Hf₄ZrN₄ in I4/m, substitutional Na impurity at the Hf site, 1 out of 16 by r2SCAN => substitution energy 2.12 eV
BiBr in P1̄, substitutional Sn impurity at the Bi site (site 3 of 4), 1 out of 16 by LDA (remark: doubtful) => total spin magnetic moment of the cell 0.095 Bohr magnetons, highest spin magnetic moment among all atomic sites 0.020 Bohr magnetons
La₈Si₅As in I4̄, neutral B interstitial defect, 28-atom simulation cell, with respect to the elemental phases by r2SCAN => ΔE_f 0.63 eV
MgLa2Al in Fm-3m, (110) surface, 10.8 Å film by HSE12s => computed energy gap 0.00 eV
Hf2Ta2AlC3 in P63/mmc by MGGAC => density of states within about 0.4 eV of the Fermi energy 0.245 states/eV per atom
FeB₂ (101̄0) surface in P6₃/mmc, slab thickness = 9.6 Å by optPBE-vdW => electron work function 4.78 eV
MgPd₃P (0 1 0) surface in P2₁/m, slab thickness = 7.8 Å by r2SCAN => density of states within about 0.2 eV of the Fermi energy 0.488 states/eV per atom
CsCu₅Se₃ (1 0 0) surface in Pmma, slab thickness = 9.9 Å by PBEsol => E_vac − E_VBM 4.02 eV
TiAuAl in F4̄3m by EV93 => directional harmonic mean hole mass ⟨1/m_h*⟩⁻¹ 1.660 m_e
AlOCl in Pca2₁, nanosheet, 1-layer by HSE12s => effective mass of electrons 0.50 m_e
Ag12Zn3Ga in P4/mmm, neutral Zn-on-Ag antisite (site 1 of 5), 32-atom cell by HSE12s => density of states within about 0.4 eV of the Fermi energy 0.268 states/eV per atom
Ag2ZnGeSe4 in I-4, Cl substituting for Se, 1 in 16 by r2SCAN => computed gap between the highest occupied and lowest unoccupied levels 0.265 eV
UPt (0 0 1) surface in Cmcm, slab thickness = 4.0 Å by PBEsol => density of states within about 0.2 eV of the Fermi energy 3.033 states/eV per atom, spin polarisation in the vicinity of the Fermi level 59.63 %
Hf4FeSi in P4/mcc by GAM => density of states within about 0.4 eV of the Fermi energy 1.009 states/eV per atom
Y4MnGe8 in Pmm2, neutral Mn-on-Y antisite (site 4 of 4), 26-atom cell by r2SCAN => density of states within about 0.4 eV of the Fermi energy 0.393 states/eV per atom, spin polarisation in the vicinity of the Fermi level -15.47 %, total spin magnetic moment of the cell 12.19 Bohr magnetons, highest spin magnetic moment among all atomic sites 4.503 Bohr magnetons
K2ZrF6 in C2/c, (110) surface, 11.3 Å film by r2SCAN+SOC => CBM depth below vacuum 0.94 eV